Computed values

gaseous MoCl5(NiPr2), name: pentachloro(diisopropylamido)molybdenum by PBE0-D3(BJ)//ωB97X-D3(BJ) (remark: not checked against measurements) => vertical ionization energy 8.51 eV, vertical electron affinity 3.51 eV, adiabatic electron affinity 4.13 eV, anion vertical detachment energy 4.26 eV
GaP, (Cd_Ga + Mg_Ga) complex, in its lowest form at each charge by HSE06 (remark: the pair may not be bound; not checked against measurements) => lowest principal value of the elastic dipole (positive if it expands the crystal) (charge -2, Fermi level at the valence band top) 8.1 eV, middle principal value of the elastic dipole (positive if it expands the crystal) (charge -2, Fermi level at the valence band top) 9.1 eV, highest principal value of the elastic dipole (positive if it expands the crystal) (charge -2, Fermi level at the valence band top) 9.7 eV
ferroelectric SBT, iridium dopant on a bismuth site by HSE06 (remark: spin-orbit coupling matters here, and is left out; less sure for a partly filled d or f shell; the host's gap is unsure) => transition level above valence band (+3/+1) 1.57 eV, transition level below conduction band (+3/+1) 2.19 eV, transition level above valence band (+1/0) 1.84 eV, transition level below conduction band (+1/0) 1.92 eV
HfN in Fm-3m, free-standing 0.68 nm thick (100) film, 3 atomic layers by PBEsol on rescaled r2SCAN geometries (remark: not checked against measurements) => excess energy over the bulk crystal (0 K) 0.357 eV/atom, excess energy per nominal surface area (0 K) 1.71 J/m²
bare β-Ga2O3(010), ordered monolayer of the amine C8H19N (R-NH2 → RNH2*, R = octyl), 1.46 molecules per nm², 1 per cell by rev-vdW-DF2 (remark: this kind of calculation missed its lab check) => monolayer thickness (from the uncoated surface's top atom to the molecules', not counting H) 3.3 Å
amorphous In-Ga oxide (In:Ga = 1:2), O atom (neighbours Ga at 1.82 Å (which has 4 O), Ga at 1.84 Å (4 O), In at 2.52 Å (6 O)), defect-free, quenched sample 7, 1 eV broadening, energy scale calibrated to ZnO's measured peak by LAK with a full core hole on r2SCAN geometries (remark: not checked against measurements; a learned potential made the glass) => peak cross-section of the O K-edge absorption (1st of 2 peaks) 0.90 Mb, peak cross-section of the O K-edge absorption (2nd of 2 peaks) 1.16 Mb
perovskite PbTiO3 with 2 Zr for Ti in 8 formula units, one quasi-random cell, stress-free by r2SCAN+rVV10 (remark: not checked against measurements; functionals give different forms of the perovskite cell) => energy relative to 0.75 perovskite PbTiO3 + 0.25 perovskite PbZrO3 27.8 meV per formula unit
BAs in F4̄3m, no. 216, in compression along [100], other stresses relaxed by r²SCAN => strain energy (at 0.8% compressive strain) 0.7 meV/atom, strain energy (at 2% compressive strain) 4.5 meV/atom, strain energy (at 4% compressive strain) 18.0 meV/atom, strain energy (at 6% compressive strain) 40.5 meV/atom, strain energy (at 8% compressive strain) 71.7 meV/atom, strain energy (at 10% compressive strain) 110.9 meV/atom
monoclinic (P21/c) ZrO2 with S on 1.56% of the anion sites, stress-free, Zr32O63S cell by r2SCAN+rVV10 => mean static permittivity (at fixed strain) 20.6, lowest principal static permittivity (at fixed strain) 16.8, middle principal static permittivity (at fixed strain) 21.5, highest principal static permittivity (at fixed strain) 23.6
NbAl₃ in I4/mmm, no. 139, Ca_Nb by PBEsol on r2SCAN geometries (remark: not checked against measurements) => solution energy (against bulk Ca and bulk Nb) 2.31 eV
β-Si₃N₄ in P6₃/m, no. 176, Sc_Si, charge -1 by HSE06 (partly with r2SCAN force constants) + T-matrix (remark: not checked against measurements; the defect's scattering is probably a little low; a charged defect's resonance can depend on the cell's size; this method makes the pure crystal's conductivity far too high) => lowest resonant phonon-scattering frequency (sharp or broad, from the scattering phase shifts) 4.9 THz
amorphous SnO2, one triplet O2 molecule, at one cell's bottleneck, centred 1.37 Å from the nearest atom of the undisturbed glass, closest contact O to Sn 2.18 Å by transition-state theory on r2SCAN+rVV10 (remark: not checked against measurements; a learned potential made the glass; bonds of the glass change; the search can miss sites where the gas takes an electron or reacts; what the saddle joins is unconfirmed; the barrier is only a lower bound for its path; the gas is partly an ion, which semilocal DFT favours; some of the gas's spin passes to the glass; a lower path may be missing; uncertain by an order of magnitude or more; a real film may be far more permeable) => log10 of the permeability in mol/(m s Pa) (that cell's, dilute gas, 25 °C) -93.2, log10 of the permeability in mol/(m s Pa) (that cell's, dilute gas, 200 °C) -64.7, log10 of the permeability in mol/(m s Pa) (that cell's, dilute gas, 400 °C) -50.2
anatase TiO₂(101) after fluorination to 10.3 F nm⁻², reaction Ti* + 4 F* + 3 SiI4(g) → Ti vacancy + TiFI3(g) + 3 SiFI3(g) at a top Ti atom (originally bonded to 4 O and 2 F), 1.16 nm² cell by HSE06-D3(BJ)//r2SCAN+rVV10 (remark: r2SCAN+rVV10 missed its lab check on which materials etch) => overall reaction energy per atom removed 3.16 eV
Si in Fd3̄m, no. 227, substitutional Co on the Si site at a perfect 60° dislocation, Burgers vector 1/2⟨110⟩, line along ⟨110⟩, glide plane (111), core structure: glide set, with a 5/7 ring and its core atoms paired along the line, one defect per 15.4 Å of line by HSE06 on r2SCAN geometries (remark: not checked against measurements) => most stable charge state (at the core, Fermi level at mid-gap) 0.00 e, most stable charge state (in the bulk, Fermi level at mid-gap) -1 e, transition level above the bulk valence band (+1/0, in the bulk) 0.19 eV, transition level above the bulk valence band (0/-1, in the bulk) 0.50 eV, transition level above the bulk valence band (-1/-2, in the bulk) 0.93 eV
GaN, (As_N + As_N) complex, charge +1, spin 1/2, about Cs symmetry, nucleus: Ga with 3 N at 1.92 to 1.93 Å and 1 As at 2.28 Å, 2.28 Å from the atom with the most spin, mean of 2 alike by HSE06 => quadrupole coupling eQVzz/h of ⁶⁹Ga 13.6 MHz, field-gradient asymmetry η 0.15, net spin on the atom (in its Voronoi cell) 0.001 electrons, net s spin on the atom (in its PAW sphere) -0.001 electrons, net p spin on the atom (in its PAW sphere) -0.003 electrons, net d spin on the atom (in its PAW sphere) 0.002 electrons
the aqueous oxidation of the Si-Ge bond of Si(GeH3)(OH)2-GeH3 (a cluster model of SiGe) by H2O2, 6 further explicit waters, etchant at 1 mol/L, multistep oxidation by r2SCAN-D4/SMD//B3LYP-D4 (remark: this method missed its lab check; ωB97M-V's barriers for Ge and SiGe are far above those from measured etch rates) => Gibbs energy barrier at 25 °C (largest rise from the reactants or any minimum reached first) 54.3 kJ/mol, log10 of the Eyring rate per bond in s⁻¹ (25 °C, 1 mol/L of etchant) 3.3
zinc diffusion along the Σ11 (113)[11̄0] symmetric tilt grain boundary in face-centered cubic copper by r²SCAN (remark: this method missed its lab check) => migration barrier of the pair of substitutional Zn and a vacancy on Cu sites (along [1-10]) 0.37 eV, migration barrier of the pair of substitutional Zn and a vacancy on Cu sites (along [33-2]) 0.86 eV, migration barrier of the Zn interstitial or interstitialcy (along [1-10]) 0.63 eV, migration barrier of the Zn interstitial or interstitialcy (along [33-2]) 0.64 eV
the reaction HCOOH* → COOH* + H* on Mo(110) precovered with 1.7 (CH3)3CN per nm², 1.75 nm² cell by RPBE//rev-vdW-DF2 (remark: any barrier to entering the layer is left out) => energy of the transition state relative to the gas-phase reactant -0.44 eV
Al* on Ru(0001) with 13.8 pre-adsorbed Al* per nm², 1.02 nm² cell by optB88-vdW//rev-vdW-DF2 (remark: the same calculation in rev-vdW-DF2 missed its lab check on clean surfaces; the surface itself rearranges) => formation energy (against Al(s)) -0.28 eV, change in adsorption energy from the clean surface (positive if weaker) 0.60 eV
interstitial Al inside the layer in free-standing monolayer 2H-MoSe2 by r2SCAN+rVV10 (remark: the same atoms are lower as another defect; not checked against measurements) => formation energy when neutral (from fcc Al) 3.76 eV
ordered Hf₀.₅Zr₀.₅O₂ in Pc, no. 7, F_O, on the O site with 1 Hf + 2 Zr neighbours at a mean 2.11 Å, net spin 0 μB at charge +1 and 1 μB at charge 0, in a metastable form at charge +1 by r²SCAN (remark: from an extrapolated curve; such barriers missed their lab check, and real ones can be far lower) => classical capture barrier from the configuration-coordinate curves (electron capture at charge +1) 0.12 eV, Marcus capture barrier (electron capture at charge +1) 0.14 eV
gaseous BCl(OH)2, name: chlorodihydroxyborane by G0W0@ωB97X-D3(BJ)//ωB97X-D3(BJ) => binding energy of occupied level 7 (counted from the highest, with levels of like energy grouped) 18.0 eV
bond-breaking step SiH₃OCH(CH₃)₂* → CH₃CH(CH₃)O* + SiH₃* on C54-TiSi₂(131) (a < b < c) terminated in Si/Ti by optB88-vdW//rev-vdW-DF2 (remark: the same calculation in rev-vdW-DF2 missed its lab check; no saddle, as the path falls straight to the products; the top lies below the separated reactants or products) => energy of the proposed path's top above the adsorbed reactant -0.07 eV, energy of the proposed path's top relative to the gas-phase reactant -1.96 eV
bimolecular gas-phase exchange ZrH₂F₂ + SiH₄ → ZrH₃F + SiH₃F by transition-state theory with Eckart tunneling on r2SCAN-D4//ωB97X-D3(BJ) (remark: not checked against measurements) => log10 of the rate constant in cm³ molecule⁻¹ s⁻¹ (100 °C, high-pressure limit) -27.0, log10 of the rate constant in cm³ molecule⁻¹ s⁻¹ (200 °C, high-pressure limit) -24.0, log10 of the rate constant in cm³ molecule⁻¹ s⁻¹ (300 °C, high-pressure limit) -22.1, log10 of the rate constant in cm³ molecule⁻¹ s⁻¹ (400 °C, high-pressure limit) -20.8
adsorbate-free Pt(111), Cl atom (in AlCl2; bonded to Al) of the adsorbed product of the step AlCl3 → AlCl2* + Cl*, coverage 0.94 per nm² by PBEsol ΔSCF on r2SCAN+rVV10 geometries (remark: not checked against measurements; the program warned about the relaxation's electronic state; the product may have lower forms) => core-level Cl 2p3/2 binding-energy shift (relative to Cl bonded to Al in gaseous AlCl3, after adding the adsorbate-free surface's work function) -2.40 eV
α-cristobalite SiO2(101) with 2.4 OSiMe3 and 2.4 OH per nm², Cl atom (bonded to Nb; Cl-Nb 2.27 Å) of intact adsorbed NbCl5, coverage 0.61 per nm² by r2SCAN+rVV10 (remark: one of several forms of this termination) => height above the adsorbate-free surface's top heavy atom 0.8 Å
reaction of Al(CH₃O)₂(CH₃) with CH₃OH to form Al(CH₃O)₃ and CH₄ in the gas phase by r2SCAN-D4//ωB97X-D3(BJ) (remark: the same calculation in ωB97M-V missed its lab check on activation energies) => activation enthalpy at 298 K (from separated reactants, singlet path) -28.6 kJ/mol
hydroxylated (001) surface of monoclinic HfO₂ with 7.6 bridging OH groups per nm², Mo atom (bonded to 6 F, and to O of the surface) of intact adsorbed MoF6, coverage 0.95 per nm² by r2SCAN ΔSCF on r2SCAN+rVV10 geometries (remark: its lab check passed, but had no case like this; its calibration, in a metal, may not carry over; at best metastable, as a reacted form is lower; less sure, as electrons probably drifted into a level that the hole pulls down; functionals disagree widely; less sure for a transition metal in a compound) => core-level Mo 3d5/2 binding energy (from the vacuum level of the adsorbate-free surface, calibrated to one measured line) 239.87 eV
the gas-phase protolysis SiCl(CH3)2(N(CH3)2) + HCl → SiCl2(CH3)(N(CH3)2) + CH4 by r2SCAN-D4//ωB97X-D3(BJ) (remark: the same calculation in ωB97M-V missed its lab check on activation energies) => activation enthalpy at 298 K (from separated reactants, singlet path) 135.8 kJ/mol
amorphous mixed oxide of indium, gallium and zinc in the atomic proportions 4:1:1, O atom (bonded to 3 In and 1 Ga; 3.10 Å from the defect) at an O vacancy holding two H (charge +2; as one H on metal and a hydroxyl; the missing O was bonded to 3 In and 1 Zn; nearest metals In at 2.1 Å, In at 2.3 Å, Zn at 2.3 Å, In at 2.6 Å and Ga at 3.3 Å) by r²SCAN (remark: not checked against measurements; a learned potential made the glass; without the cell's charged background, about 0.2 eV higher per unit of positive charge; with the core hole its sign may differ) => initial-state O 1s binding-energy shift (relative to its element's mean in the defect-free film) 0.51 eV, initial-state O 1s binding-energy shift (relative to the same atom without the defect) 0.09 eV
gas-phase reaction Hf(MeCp)2(CH3)2 + SiH(NH2)3 → HfH(MeCp)2(CH3) + Si(CH3)(NH2)3, second reactant: a molecular model of a hydride on nitride; surface modeled: silicon nitride by r2SCAN-D4//ωB97X-D3(BJ) (remark: not checked against measurements) => activation enthalpy at 298 K (from separated reactants, singlet path) 66.9 kJ/mol
InAl3As4 in P-43m, Ti on Al's site, an ordered alloy, with the pure elements as reservoirs by r2SCAN with HSE06 band edges (remark: not checked against measurements) => formation energy with Fermi level in mid gap 0.65 eV, most stable charge with Fermi level in mid gap 0.00 e